Simulation summary

Task: estimate the harmonic transition-state theory on optB88-vdW//rev-vdW-DF2 result for CH2C(O)CHCC* dissociation into CCCHCO* and CH2* on Ru(10-11) (remark: the same calculation in rev-vdW-DF2 missed its lab check on barriers).
Answer: log10 of the forward rate constant in s⁻¹ (200 °C) 2.9, log10 of the forward rate constant in s⁻¹ (300 °C) 4.7, log10 of the forward rate constant in s⁻¹ (400 °C) 6.0 and log10 of the backward rate constant in s⁻¹ (300 °C, per site at unit coverages) 4.9

Q: What does harmonic transition-state theory on optB88-vdW//rev-vdW-DF2 give for the reaction AlI* + H* → Al* + HI* on Mo(321) (remark: the same calculation in rev-vdW-DF2 missed its lab check on barriers; no saddle, and the path may rise further)?
A: The log10 of the forward rate constant in s⁻¹ (200 °C, per site at unit coverages) is -9.1, the log10 of the forward rate constant in s⁻¹ (300 °C, per site at unit coverages) is -5.1 and the log10 of the forward rate constant in s⁻¹ (400 °C, per site at unit coverages) is -2.3.

Q: What does harmonic transition-state theory on rev-vdW-DF2 give for the reaction TiCpCl3* + AlCl2* → TiCpCl2* + AlCl3* on Al-terminated γ-TiAl(110) (remark: this method missed its lab check on barriers; the program warned about an electronic state; the saddle is only one stage's, and another may be higher; a lower minimum lies just before the saddle; DFT didn't follow the whole path)?
A: The log10 of the forward rate constant in s⁻¹ (200 °C, per site at unit coverages) is 10.8, the log10 of the forward rate constant in s⁻¹ (300 °C, per site at unit coverages) is 11.0 and the log10 of the forward rate constant in s⁻¹ (400 °C, per site at unit coverages) is 11.2.

Task: estimate the harmonic transition-state theory on r2SCAN+rVV10//rev-vdW-DF2 result for the surface reaction AlH(CH3)2I(ads) + ScI2(ads) → AlH(CH3)I(ads) + Sc(CH3)I2(ads) on Al/Sc-terminated Al3Sc(111) (remark: the same calculation in rev-vdW-DF2 missed its lab check on barriers; close to its periodic image, so may depend on the cell's size; only an estimate, as no saddle converged).
Answer: log10 of the forward rate constant in s⁻¹ (200 °C, per site at unit coverages) 11.2, log10 of the forward rate constant in s⁻¹ (300 °C, per site at unit coverages) 11.6, log10 of the forward rate constant in s⁻¹ (400 °C, per site at unit coverages) 11.8 and log10 of the backward rate constant in s⁻¹ (300 °C, per site at unit coverages) 8.7

Task: estimate the harmonic transition-state theory on rev-vdW-DF2 result for the reaction CH3C(C)CH* → CH3CC* + CH* on Al-terminated Al3Ti(110) (remark: this method missed its lab check on barriers).
Answer: log10 of the forward rate constant in s⁻¹ (200 °C) -1.8, log10 of the forward rate constant in s⁻¹ (300 °C) 0.7, log10 of the forward rate constant in s⁻¹ (400 °C) 2.5 and log10 of the backward rate constant in s⁻¹ (300 °C, per site at unit coverages) 5.4

Q: What does harmonic transition-state theory on optB88-vdW//rev-vdW-DF2 give for the reaction PF* → F* + P* on Ir(111) (remark: the same calculation in rev-vdW-DF2 missed its lab check on barriers)?
A: The log10 of the forward rate constant in s⁻¹ (200 °C) is 3.5, the log10 of the forward rate constant in s⁻¹ (300 °C) is 5.1, the log10 of the forward rate constant in s⁻¹ (400 °C) is 6.3 and the log10 of the backward rate constant in s⁻¹ (300 °C, per site at unit coverages) is 9.2.

Q: What does harmonic transition-state theory on rev-vdW-DF2 give for BBB* → B2* + B* on Al/Rh-terminated RhAl(110) (remark: this method missed its lab check on barriers; the barrier may be too low, as DFT didn't follow the whole path)?
A: The log10 of the forward rate constant in s⁻¹ (200 °C) is 0.4, the log10 of the forward rate constant in s⁻¹ (300 °C) is 2.6, the log10 of the forward rate constant in s⁻¹ (400 °C) is 4.1 and the log10 of the backward rate constant in s⁻¹ (300 °C, per site at unit coverages) is 7.2.

Task: estimate the harmonic transition-state theory on RPBE//rev-vdW-DF2 result for SiHN(CH3)2(ads) → N(CH3)2(ads) + SiH(ads) on PtSi(011) with Si termination, axes b < a < c.
Answer: log10 of the forward rate constant in s⁻¹ (200 °C) 7.4, log10 of the forward rate constant in s⁻¹ (300 °C) 8.4, log10 of the forward rate constant in s⁻¹ (400 °C) 9.2 and log10 of the backward rate constant in s⁻¹ (300 °C, per site at unit coverages) 6.1

Q: What does harmonic transition-state theory on RPBE//rev-vdW-DF2 give for the H-transfer step from adsorbed CH3O to the Rh(211) surface, CH3O* → HCHO* + H*?
A: The log10 of the forward rate constant in s⁻¹ (200 °C) is 6.4, the log10 of the forward rate constant in s⁻¹ (300 °C) is 7.5, the log10 of the forward rate constant in s⁻¹ (400 °C) is 8.2 and the log10 of the backward rate constant in s⁻¹ (300 °C, per site at unit coverages) is 6.1.

Task: estimate the harmonic transition-state theory on r2SCAN+rVV10//rev-vdW-DF2 result for the H-transfer step from adsorbed CH4 to the Cu(111) surface, CH4* → CH3* + H* (remark: the same calculation in rev-vdW-DF2 missed its lab check on barriers).
Answer: log10 of the forward rate constant in s⁻¹ (200 °C) -3.1, log10 of the forward rate constant in s⁻¹ (300 °C) -0.7, log10 of the forward rate constant in s⁻¹ (400 °C) 1.0, log10 of the backward rate constant in s⁻¹ (300 °C, per site at unit coverages) 5.1 and log10 of the reaction probability per collision from the gas (300 °C) -11.8

Q: What does harmonic transition-state theory on optB88-vdW//rev-vdW-DF2 give for CHCHCCHCH* → CHCHC* + C2H2* on Ni-terminated δ-Ni2Si(100) (lattice parameters b < a < c) (remark: the same calculation in rev-vdW-DF2 missed its lab check on barriers)?
A: The log10 of the forward rate constant in s⁻¹ (200 °C) is -2.1, the log10 of the forward rate constant in s⁻¹ (300 °C) is 0.5, the log10 of the forward rate constant in s⁻¹ (400 °C) is 2.3 and the log10 of the backward rate constant in s⁻¹ (300 °C, per site at unit coverages) is 4.3.

Q: What does harmonic transition-state theory on optB88-vdW//rev-vdW-DF2 give for the reaction Ta(NH2)Cl2* → Ta(HCl)(NH)Cl* on N-terminated ε-TaN(10-11) (remark: the same calculation in rev-vdW-DF2 missed its lab check on barriers)?
A: The log10 of the forward rate constant in s⁻¹ (200 °C) is -11.6, the log10 of the forward rate constant in s⁻¹ (300 °C) is -7.1, the log10 of the forward rate constant in s⁻¹ (400 °C) is -4.0 and the log10 of the backward rate constant in s⁻¹ (300 °C) is 4.6.

Q: What does harmonic transition-state theory on r2SCAN+rVV10//rev-vdW-DF2 give for breakdown of Co(CH2CHCH2)(CO)2 already adsorbed on Co/Si-terminated CoSi(100) into Co(CO)2* and CH2CHCH2* (remark: the same calculation in rev-vdW-DF2 missed its lab check on barriers; the slab's lower magnetic state isn't used)?
A: The log10 of the forward rate constant in s⁻¹ (200 °C) is 5.7, the log10 of the forward rate constant in s⁻¹ (300 °C) is 7.0, the log10 of the forward rate constant in s⁻¹ (400 °C) is 8.0 and the log10 of the backward rate constant in s⁻¹ (300 °C, per site at unit coverages) is 4.0.

Q: What does harmonic transition-state theory on RPBE//rev-vdW-DF2 give for the reaction dmap* → CH3N(CH3)CHCH(CH3)O* + H* on Si-terminated NiSi2(111) (dmap: 1-dimethylamino-2-propoxide) (remark: the barrier may be too low, as DFT didn't follow the whole path)?
A: The log10 of the forward rate constant in s⁻¹ (200 °C) is 4.5, the log10 of the forward rate constant in s⁻¹ (300 °C) is 6.3, the log10 of the forward rate constant in s⁻¹ (400 °C) is 7.5 and the log10 of the backward rate constant in s⁻¹ (300 °C, per site at unit coverages) is 8.4.

Q: What does harmonic transition-state theory on RPBE//rev-vdW-DF2 give for Ti(NH)F* → Ti(NH)* + F* on N/Ti-terminated TiN(100)?
A: The log10 of the forward rate constant in s⁻¹ (200 °C) is -8.6, the log10 of the forward rate constant in s⁻¹ (300 °C) is -4.8, the log10 of the forward rate constant in s⁻¹ (400 °C) is -2.2 and the log10 of the backward rate constant in s⁻¹ (300 °C, per site at unit coverages) is 5.9.

Task: estimate the harmonic transition-state theory on rev-vdW-DF2 result for breakdown of CH3CHCHN(CH3)CH3 already adsorbed on Ni/Si-terminated NiSi(111) into N(CH3)2* and CH3CHCH* (remark: this method missed its lab check on barriers).
Answer: log10 of the forward rate constant in s⁻¹ (200 °C) 5.3, log10 of the forward rate constant in s⁻¹ (300 °C) 6.9, log10 of the forward rate constant in s⁻¹ (400 °C) 7.9, log10 of the backward rate constant in s⁻¹ (300 °C, per site at unit coverages) -3.8 and log10 of the reaction probability per collision from the gas (300 °C) 0.0